Calculated properties

formula	space group	theory	remark	result
BaCaAg2P2	P-3m1	DFT-LDA	doubtful: it includes the strain energy of another functional's geometry	ΔEf -0.79 eV atom⁻¹
Ba3Zn2P4	C2/m	MACE-MPA-0 (machine-learned potential)	-	Voigt–Reuss–Hill shear modulus 26.96 GPa; Hill-averaged Young's modulus 68.10 GPa; νH 0.263; polycrystalline longitudinal sound velocity 4.229 km s⁻¹; shear sound speed (polycrystalline) 2.398 km s⁻¹; ΘD (elastic) 267.1 K